ordered Sn0.5Ge0.5BiSbTe4 in C2/m | r2SCAN (remark: doubtful: the cell and its end members may not have kept one structure) | mixing enthalpy with respect to C2/m GeBiSbTe4 and C2/m SnBiSbTe4 4.194 meV per atom